Simulation summary

Compound & System & Functional & Remark & Result \\
\hline
missing O atom with S added, near the boundary of amorphous SiO$_2$ on amorphous InGaZnO$_4$ & d$_{int}$ = 6.4 Å (in a-InGaZnO$_4$, from interface #1) & HSE06 & one site in one model; this method missed its lab check & isotropic HFCC (33S) of the atom with the largest spin population, charge state +5 12.8 MHz \\
a Si dangling bond (backed by three N) with added S near the interface of Si3N4 on the polar faces of GaN & 1.0 Å into the amorphous Si3N4 from interface 2, the N face, (000-1), of GaN against Si3N4 & HSE06 & one site in one model; this method missed its lab check & isotropic HFCC (33S) of the atom with the largest spin population, charge state 0 38.9 MHz \\